DFT results

crystal	case	theory	remark	result
amorphous In-Ga-Zn-O (In:Ga:Zn = 1:3:2)	O atom (bonded to 1 In, 1 Ga and 2 Zn; 3.16 Å from the defect) at interstitial H (charge -1; as H on metal; nearest metals Ga at 1.6 Å, Zn at 1.8 Å, Ga at 3.1 Å, In at 3.2 Å and Ga at 3.3 Å)	r2SCAN meta-GGA	such values missed their lab check; a learned potential made the glass; usually not the lowest form at this charge	¹⁷O quadrupolar coupling constant C_Q -2.18 MHz; asymmetry parameter of the nuclear quadrupole interaction 0.72
second transition state in the aqueous cleavage of the Si-Si bond of SiH3-SiH3 (a cluster model of silicon) by HF2⁻	no further explicit waters, etchant at 1 mol/L, associative path; at this point: Si-Si breaks and H transfer	B3LYP-D4/C-PCM	-	r(Si–Si_leaving) 2.604 Å; magnitude of the unstable-mode frequency 235 cm-1
loss of one Cl atom from adsorbed Al(CH3)Cl to the surface, forming Al(CH3)* and Cl*, on Al-terminated Ni2Al3(10-11)	-	optB88-vdW//rev-vdW-DF2	this method puts whole depositions too far uphill	reaction energy at infinite separation of the adsorbed species -0.46 eV
amorphous gallium zinc oxide with an atomic Ga:Zn ratio of 5:1	O atom (bonded to 3 Ga; to 2 Ga and 1 Zn without the defect; 2.67 Å from the defect) at interstitial H (charge -1; as H on metal; nearest metals Ga at 1.5 Å, Zn at 2.2 Å, Ga at 2.7 Å, Ga at 3.0 Å and Ga at 3.3 Å)	LAK on r2SCAN geometries	such values missed their lab check; a learned potential made the glass; usually not the lowest form at this charge; includes a lasting rearrangement of the glass; the sign means little, as η is near 1	¹⁷O quadrupolar coupling constant C_Q 5.05 MHz